DFT results

1. BaNiO3 (#186), titanium on the barium site, 1 in 6: PBEsol+U net spin moment of the cell 2 μB